According to r²SCAN, Zr3Fe on amorphous ZrO2 (remark: a learned potential made the glass) has a work function of the parted electrode of 3.513 eV and a unrelaxed work of separation of 3.796 J/m². At the a dielectric-dependent hybrid+SOC level, the La0.5Bi0.5Ga0.25Lu0.75O3/PbZrO3 interface grown on La0.5Bi0.5Ga0.25Lu0.75O3(001) shows a hole barrier from the first layer into the second of 0.050 eV, a calculated first layer's gap of 3.875 eV and a calculated second layer's gap of 3.566 eV. According to r²SCAN, CoGa3/Si(100) has an interface energy of 0.86 J/m². According to r2SCAN+rVV10, Pt(111) on Si2N2O(110) (sinoite structure) has a spacing of 1.90 Å. According to r²SCAN, crystalline Ru on a HfSiO4 substrate, with 7 interfacial O atoms per nm² (remark: a learned potential made the glass) has a work function of the parted electrode of 6.000 eV and a unrelaxed work of separation of 0.790 J/m². According to r²SCAN, Ti3Ga/AlGaN2(000-1) has an interface energy of -1.23 J/m². At the r2SCAN+rVV10 level, monoclinic Nb2O5(111) with a tetragonal HfO2(001) overlayer shows a work of separation of 1.70 J/m², a shortest distance across of 2.12 Å and an interface dipole of 0.10 eV. At the r2SCAN+rVV10 level, cubic GaN(110) with a pyrochlore La2Zr2O7(110) overlayer shows a work of separation of 1.01 J/m², a shortest distance across of 1.89 Å and an interface dipole of -1.27 eV. At the r2SCAN+rVV10 level, tetragonal Cu2CdSnS4(001) with a trigonal SiTe2(01-11) overlayer (remark: this method failed a lab check: work of separation) shows a work of separation of 0.35 J/m². According to r2SCAN+rVV10 with HSE06 band edges, the interface between Y(0001) and polar orthorhombic hafnia-structured HfO2(210) has an electron barrier of 1.40 eV. According to r2SCAN+rVV10 with HSE06 band edges, the interface between Ca(001) and baddeleyite-structured ZrO2(−111) has an electron barrier of 0.69 eV. According to r2SCAN+rVV10, M-LiTa3O8(010) with a tetragonal HfH2(112) overlayer has a shortest distance across of 1.92 Å and an interface dipole of -1.60 eV. At the r2SCAN+rVV10 level, rhombohedral KPrO2(10-14) with an orthorhombic Sb2Se3(101) overlayer shows a work of separation of 0.45 J/m², a shortest distance across of 1.95 Å and an interface dipole of 1.91 eV. According to r²SCAN, W/AlGaN2(10-10) has an interface energy of 2.37 J/m². According to r2SCAN+rVV10 with HSE06 band edges, pyrochlore Bi2Ir2O7(111)/trigonal La2O2Se(0001) (remark: this method failed a lab check: a barrier's change between two metals on one substrate) has an electron barrier of 2.54 eV and a hole barrier of 0.72 eV. According to r2SCAN+rVV10 with HSE06 band edges, a bilayer with MoSSe on top of antimonene (remark: this method failed a lab check: barrier for holes) has a hole barrier from the lower sheet into the upper of 0.697 eV.